| compound | method | remark | ΔE relative to the P-4m2 configuration [meV atom⁻¹] |
|---|---|---|---|
| CuPt-ordered AsGa₂P | r2SCAN | doubtful: it includes the strain energy of another functional's geometry | 1.407 |